Computed values

We ran rev-vdW-DF2//r2SCAN+rVV10 on the reaction Si2Cl6(g) → SiCl3* + SiCl3* (dissociative adsorption; SiCl3 goes to the Ge rest atom and SiCl3 to the Ge adatom) at an adatom and the nearest rest atom (bare Ge and bare Ge) on clean (111) surface of germanium in its 2×2 adatom reconstruction (1.66 nm² slab cell) (remark: not checked against measurements) and found that its adsorption energy before reaction (negative if bound) is -0.48 eV and its reaction energy (from the separated reactants to the product) is -1.39 eV. We ran HSE06-D3(BJ)//r2SCAN+rVV10 on the reaction N-H* + SiH2Cl2 → N-SiH2Cl* + HCl (first ligand exchange) on Si(100)-(2×1) with one NH₂ and one H per dimer, all NH₂ on the same side of the dimer row (1.18 nm² slab cell) (remark: not checked against measurements) and found that its adsorption energy before reaction (negative if bound) is -0.52 eV. We ran rev-vdW-DF2//r2SCAN+rVV10 on the reaction O-Ni(C5H5)* + HCOOH → O-Ni(O2CH)* + CpH (co-reactant's ligand exchange; following O-H* + NiCp2 → O-Ni(C5H5)* + CpH; the grafted Ni is bonded to one O of the surface) on OH-terminated α-cristobalite SiO₂(101), 4.9 single SiOH/nm² (1.63 nm² slab cell) (remark: not checked against measurements) and found that its adsorption energy before reaction (negative if bound) is -0.71 eV, its reaction energy (from the separated reactants to the separated products) is 1.16 eV, its reaction energy (from the separated reactants to the separated products, at the best site found) is 0.53 eV, its reaction energy (from the separated reactants to the adsorbed products, before desorption) is -0.84 eV and its desorption energy of the gaseous product is 2.00 eV. When the ligand transfer F* + GaCl3 → Cl* + GaFCl2, which hands Cl to a top Al atom (originally bonded to 2 O and 2 F) on amorphous Al2O3 with 7.2 F per nm² (1.11 nm² cell) is calculated with rev-vdW-DF2//r2SCAN+rVV10 (remark: not checked against measurements; one patch of a glass that a learned potential made; the surface is metastable, as it has a lower form), the adsorption energy before reaction (negative if bound) is -1.22 eV, the reaction energy (from the separated reactants to the separated products) is 0.58 eV, the reaction energy (from the separated reactants to the adsorbed products, before desorption) is -0.22 eV and the desorption energy of the gaseous product is 0.81 eV. We ran RPBE//r2SCAN+rVV10 on the reaction AlCH3(g) + H* → AlH(CH3)* (insertion in a surface bond) at a surface Si atom on H-saturated 3C-SiC(001) (2×1) surface (1.52 nm² slab cell) (remark: not checked against measurements) and found that its adsorption energy before reaction (negative if bound) is 0.01 eV and its reaction energy (from the separated reactants to the product) is -1.13 eV. When the etch step (*N)2(*NH)SiF + HF(g) → (*N)2SiF2···*NH2 (HF adding across the Si-N back bond (to *NH)) on beta-Si₃N₄ (0001) surface bearing 6.0 NH₂ and 6.0 NH per nm² (lateral cell area of 1.50 nm²) is calculated with r2SCAN+rVV10 (remark: not checked against measurements), the adsorption energy before reaction (negative if bound) is -0.82 eV, the reaction energy (from the separated reactants to the product) is 0.11 eV and the reaction energy (from the separated reactants to the product, at the best site found) is 0.05 eV. When the ligand transfer F* + TiCl4 → Cl* + TiFCl3, which hands Cl to a top Ga atom (originally bonded to 3 N and 3 F) on GaN(0001):F (3 F per 4 top Ga) (lateral cell area of 1.40 nm²) is calculated with r2SCAN+rVV10 (remark: not checked against measurements; other bonds change too; the polar slab has an unscreened field), the adsorption energy before reaction (negative if bound) is -2.59 eV, the reaction energy (from the separated reactants to the separated products) is -0.57 eV, the reaction energy (from the separated reactants to the adsorbed products, before desorption) is -2.05 eV and the desorption energy of the gaseous product is 1.49 eV.